Computed values

Formula, Symmetry, Method, Result
barium gold silicide (BaAu₆Si₂), P4/mmm, DFT (r2SCAN), plasma frequency 4.77 eV; rms Fermi velocity 9.03 ×10⁵ m/s; resistivity times mean free path 20.6 ×10⁻¹⁶ Ω m²; lowest plasma frequency 4.26 eV; highest plasma frequency 5.65 eV; resistivity times mean free path along best axis 14.6 ×10⁻¹⁶ Ω m²
cerium vanadium iodide (CeVI₆), P3̄1m, r2SCAN+U+rVV10, mean Bader basin volume (Ce) 20.3 Å³; mean Bader basin volume (V) 12.9 Å³; mean Bader basin volume (I) 47.8 Å³
Ti4Ta2Nb5, P-1, DFT (r2SCAN), mean Bader charge (Ti) 0.81 e; mean Bader charge (Ta) -0.63 e; mean Bader charge (Nb) -0.40 e
calcium yttrium tantalum oxide (Ca₂YTaO₆), P2₁/c, DFT (r2SCAN), "electrons per atom (filled shells, Y 4d) 1.2; band centre from the valence band top (filled shells, Y 4d) -2.25 eV; electrons per atom (filled shells, Ta 5d) 2.3; band centre from the valence band top (filled shells, Ta 5d) -3.16 eV; electrons per atom (filled shells, O 2p) 5.1; band centre from the valence band top (filled shells, O 2p) -1.59 eV"
vanadium ruthenium carbide (V₂RuC), R3̄m, DFT (r2SCAN), bulk modulus 273 GPa
scandium rhodium germanide (ScRh₂Ge), P4/mmm, DFT (r2SCAN), colour CIELAB (L*) 76; colour CIELAB (a*) 0.00; colour CIELAB (b*) -4; colour CIELAB (C*) 4
cesium sodium nickel chloride (Cs₂NaNiCl₆), P3̄m1, DFT (r2SCAN), mean spins with what they induce (Ni) 1 μB
Sr₂Sn(OH)₈, P2₁/c, DFT (r2SCAN), mean electron mass 0.46 electron masses
C₉H₆O, P2₁2₁2₁, r2SCAN+rVV10, mean Bader basin volume (C) 11.6 Å³; mean Bader basin volume (H) 6.1 Å³; mean Bader basin volume (O) 18.3 Å³
Ca2MnZn3Ge4, P-4m2, DFT (r2SCAN), plasma frequency 4.18 eV; rms Fermi velocity 9.01 ×10⁵ m/s; resistivity times mean free path 29.5 ×10⁻¹⁶ Ω m²; lowest plasma frequency 0.53 eV; highest plasma frequency 5.10 eV; resistivity times mean free path along best axis 19.8 ×10⁻¹⁶ Ω m²
Ga₅As₃Se₃, Pmm2, r2SCAN+rVV10 shifted to the HSE06 gap, refractive index at 589 nm (along a) 3.26; refractive index at 589 nm (along b) 3.31; refractive index at 589 nm (along c) 3.35
Cs2TeBr, Cmcm, r2SCAN+rVV10, calculated band gap with spin-orbit coupling 0.00 eV